formula, space group, system, functional, remark, result, measured
rhombohedral TiWC2, "R3m, no. 160", -, PBEsol, -, elastic constant C33 698.9 GPa; elastic constant C44 234.5 GPa; Poisson's ratio (Hill average) 0.213; longitudinal speed of sound in a polycrystal 7.819 km/s; transverse speed of sound in a polycrystal 4.719 km/s; elastic Debye temperature 718.0 K, -
cubic CaYAgIn, "F-43m, no. 216", -, LDA, -, calculated band gap 0.0 eV, -
hexagonal ZrNi2Cu3, "P6/mmm, no. 191", -, PET-OMat-S (machine-learned potential), -, shear modulus (Hill average) 62.32 GPa; Young's modulus (Hill average) 164.0 GPa; elastic constant C11 239.5 GPa; elastic constant C12 114.1 GPa; elastic constant C13 97.13 GPa; elastic constant C33 243.2 GPa, -
trigonal ZnO, "P3m1, no. 156", -, B3PW91, -, calculated smallest direct gap 2.670 eV, ZnO (P63mc): band gap = 3.4 eV (298 K)
tetragonal Y4Au3Li, "P4/mmm, no. 123", -, vdW-DF3-opt1, -, density of states within about 0.2 eV of the Fermi level 0.698 states/eV per atom, -
cubic Cs2NaInH6, "Fm-3m, no. 225", at 1.5 GPa, PBEsol, without LO-TO splitting, top optical phonon 1376 cm-1, -
orthorhombic Sc2Ga2InN5, "Immm, no. 71", -, r2SCAN+D3(BJ), doubtful: the cell and its end members may not have kept one structure, energy of mixing from Sc4InN5 and Ga4InN5 in the Immm structure 40.18 meV/atom, -
Rb3BAs2, C2/c, at 1.5 GPa, GW (G₀W₀@PBEsol), -, calculated band gap 2.6 eV, -
orthorhombic NbPt, "Pmma, no. 51", -0.8% uniaxial strain along [001], SG4, without LO-TO splitting, top optical phonon 222 cm-1, -
tetragonal Li2MnSnSe4, "I-4, no. 82", -3% biaxial strain in the (001) plane, r2SCAN, -, net moment 0.0 μB/atom, -
C15b CaMgNi4, -, -, r2SCAN, -, density of states within about 0.2 eV of the Fermi level 1.039 states/eV per atom, -
orthorhombic Cs4AuBr3, "Cmmm, no. 65", -, r2SCAN, -, mean electronic relative permittivity 2.689; long-wavelength refractive index (mean over directions) 1.640, -
trigonal Ba3Au2Cd2As4, "P-3m1, no. 164", -, r2SCAN, -, volume 28 Å³/atom, -
tetragonal CaRu2As2, "I4/mmm, no. 139", -, PBEsol, -, volume 18 Å³/atom, -
trigonal SnWSSe3, "P3m1, no. 156", -, TM, -, calculated band gap 0.0 eV, -
hexagonal La2GaAl2Ge, "P-6m2, no. 187", -, r2SCAN, -, lowest optical phonon at the zone centre (negative if imaginary) 37.92 cm⁻¹, -